Calculated properties

With SCAN+rVV10, we obtain for a Si atom occupying a Ga lattice site (site 3 of 3) in In5Ga3Sb8 in P1, #1 (1 of 6 replaced) (remark: doubtful: it includes the strain energy of another functional's geometry) a ΔE_sub of 1.24 eV. With SevenNet-l3i5 (machine-learned potential), we obtain for NbNiB2 in Pnma a ΔEf of -0.63 eV atom⁻¹. Calculations on Sr8Sn6SiGe in Fmm2, #42 with MACE-MPA-0 (machine-learned potential) yield an aggregate shear-wave velocity VS of 2.125 km s⁻¹ and a Debye temperature from elastic constants of 218.0 K. Calculations on HfRuPtSi2 in I-4m2 with HISS+SOC yield a density of states within about 0.2 eV of the Fermi energy of 0.267 states/eV per atom. With r²SCAN, we obtain for Ru substituting for Co in Co3Si in P63/mmc (1 in 18) a density of states within about 0.4 eV of the Fermi energy of 1.075 states/eV per atom. Calculations on neutral antisite Zn on the Ru sublattice in RuPtZnAl in F-43m, #216 (32-atom supercell, elemental reference states) with rev-vdW-DF2 (remark: doubtful: it includes the strain energy of another functional's geometry) yield a formation energy E_f of 0.36 eV. Calculations on a Rh atom occupying a Ni lattice site in beta1-trinickel silicide (1 of 24 replaced) with HSE06 yield a density of states within about 0.4 eV of the Fermi energy of 0.445 states/eV per atom. With optB88-vdW, we obtain for a (11-20) slab of CsYCdBr6 in P312, #149 (10.7 Å thick) a conduction band minimum below the vacuum level of 3.89 eV. Calculations on a (010) slab of dicopper tin trisulfide in Imm2, #44 (5.7 Å thick) with HSEsol yield a computed minimum direct energy gap of 1.468 eV. Calculations on a (100) slab of NiZrGeAs in P4/nmm, #129 (3.7 Å thick) with GAM yield a work function of 4.00 eV. With HSE06, we obtain for a (010) slab of strontium orthogermanate in Fddd, #70 (10.4 Å thick) a conduction band minimum below the vacuum level of 2.01 eV. With r2SCAN+rVV10, we obtain for the neutral F interstitial in double perovskite Bi2MnNiO6 in P21/c, #14 (calculated in a cell of 40 atoms) a total spin moment per cell of 19 μ_B and a largest local magnetic moment (spin contribution) of 2.707 μ_B. With PBEsol, we obtain for a Re atom occupying a Nb lattice site in A15 Nb3Si in Pm-3n, #223 (1 of 24 replaced) a ΔE_sub of -0.28 eV. With PBEsol, we obtain for a Zn atom occupying a Pd lattice site (site 1 of 3) in Sr2Pd4CuGa3 in P-4m2, #115 (6.25% Zn-doped) a density of states within about 0.4 eV of the Fermi energy of 0.478 states/eV per atom. Calculations on a (110) slab of RhPt3 in P4/mmm, #123 (5.8 Å thick) with TASK yield a work function of 5.28 eV. Calculations on an atomically thin sheet of VPt3S4Se4 in Pm, #6 (2-layer slab) with rVV10 yield a magnetization M of 0.08 μ_B/atom.